Calculated properties

Calculations on LaZr9O20 (P1) with r2SCAN meta-GGA yield a lowest optic-mode frequency ω_opt,min of 90 cm⁻¹.
Calculations on Ho3WO7 (C2221) with r2SCAN+U yield a lowest optic-mode frequency ω_opt,min of 50 cm⁻¹.